Mn at the Σ5 (310)[001] symmetric tilt grain boundary in fcc Rh (substituting for Rh 2.9 Å from the boundary plane, one solute atom per 0.91 nm²) was studied in r2SCAN (remark: this method missed its lab check), where its energy of the segregated solute minus that of the solute on a substitutional site in bulk Rh equals -0.03 eV.